Task: estimate the GGA-PBEsol result for HgCd3Se2Te2 [P3m1].
Answer: shear modulus (Hill average) 13.81 GPa, Young's modulus (Hill average) 37.66 GPa, elastic constant C11 65.31 GPa, elastic constant C12 39.40 GPa, elastic constant C13 32.48 GPa and elastic constant C33 74.72 GPa

Task: estimate the SevenNet-0 (machine-learned potential) result for RuFeIr4 [Pmmm].
Answer: shear modulus (Hill average) 57.56 GPa, Young's modulus (Hill average) 161.7 GPa, Poisson's ratio (Hill average) 0.405, longitudinal speed of sound in a polycrystal 4.419 km/s, transverse speed of sound in a polycrystal 1.767 km/s and elastic Debye temperature 247.8 K

Q: What does EAM (force field) give for FePdNi4 [C2/m]?
A: The shear modulus (Hill average) is 59.06 GPa, the Young's modulus (Hill average) is 156.8 GPa, the Poisson's ratio (Hill average) is 0.328, the longitudinal speed of sound in a polycrystal is 4.968 km/s, the transverse speed of sound in a polycrystal is 2.516 km/s and the elastic Debye temperature is 369.1 K.

Q: What does SG4 give for GaAl4N2As3 [I-4m2]?
A: The shear modulus (Hill average) is 49.36 GPa, the Young's modulus (Hill average) is 128.0 GPa, the elastic constant C11 is 182.2 GPa, the elastic constant C12 is 66.22 GPa and the elastic constant C13 is 78.91 GPa.